Simulation summary

According to PBEsol+DMFT, Ti6Al2O (space group P-3m1) (at 9 GPa) has a theoretical energy band gap of 0.00 eV. At the PBEsol level, Fe11Si5 (space group Pm-3m) shows a ΔEf of -0.44 eV atom⁻¹. According to PBEsol, MoBaF6 (space group R-3) (+2.25% shear strain between [11-20] and [0001]) has a magnetic moment of 0.25 μB per atom. At the HSE06 level, WY6S12 (space group R-3) shows a theoretical minimum vertical band gap of 1.410 eV.